the gas-phase dissociative ionization e⁻ + ZrCpH3 → ZrCpH2 + H⁺ + 2 e⁻ by ωB97M-V//ωB97X-D3(BJ) (remark: not checked against measurements) -> thermochemical threshold energy at 0 K 16.54 eV
gas-phase negative ion formation via e⁻ + TaCl4(OAc) → TaCl3(OAc) + Cl⁻ by PBE0-D3(BJ)//ωB97X-D3(BJ) (remark: not checked against measurements) -> thermochemical threshold energy at 0 K 0.33 eV
gas-phase negative ion formation via e⁻ + RhOI → RhI⁻ + O by r2SCAN-D4//ωB97X-D3(BJ) (remark: not checked against measurements) -> thermochemical threshold energy at 0 K 2.58 eV
gas-phase EI fragmentation IrBr2 + e⁻ → [IrBr]⁺ + Br + 2e⁻ by r2SCAN-D4//ωB97X-D3(BJ) (remark: not checked against measurements) -> thermochemical threshold energy at 0 K 12.46 eV
gas-phase dissociative electron attachment e⁻ + CuF(dmap) → Cu(dmap) + F⁻, dmap: 1-dimethylamino-2-propoxo by PBE0-D3(BJ)//ωB97X-D3(BJ) (remark: not checked against measurements) -> thermochemical threshold energy at 0 K 1.34 eV
gas-phase dissociative electron attachment e⁻ + Hguan → (CH3)2CHNHC(N(CH3)2)NC(CH3)2⁻ + H, parent molecule: N,N'-diisopropyl-N'',N''-dimethylguanidine by PBE0-D3(BJ)//ωB97X-D3(BJ) (remark: not checked against measurements) -> thermochemical threshold energy at 0 K 3.64 eV
the gas-phase ion-pair formation e⁻ + GeH3(NCO) → GeH3⁺ + NCO⁻ + e⁻ by CCSD(T)//ωB97X-D3(BJ) (remark: not checked against measurements) -> thermochemical threshold energy at 0 K 8.60 eV
the gas-phase dissociative ionization e⁻ + CoCl2(PH3) → CoCl(PH3) + Cl⁺ + 2 e⁻ by ωB97M-V//ωB97X-D3(BJ) (remark: not checked against measurements) -> thermochemical threshold energy at 0 K 16.42 eV